Simulation summary

[transition-state theory on r2SCAN+rVV10 (no better than guessing on published processes)] bare Ru(0001) as against amorphous HfO2 with 6.7 × 10¹⁴ OH/cm², initial uptake of (cyclopentadienyl)tris(dimethylamido)hafnium after the inhibitor 1,3-dimethylimidazol-2-ylidene (100 Pa; a full layer wherever it stays), precursor pressure of 10 Pa (remark: this method missed its lab check on sticking probabilities; first steps on ideal surfaces, not a film's selectivity; one patch of a glass that a learned potential made; this approach missed its lab check on selectivity; uptake on Ru(0001) may be too low): log10 of the uptake rate on Ru(0001) over that on HfO2 (150 °C) = -44.4, log10 of the uptake rate on Ru(0001) over that on HfO2 (250 °C) = -38.3, log10 of the uptake rate on Ru(0001) over that on HfO2 (350 °C) = -33.9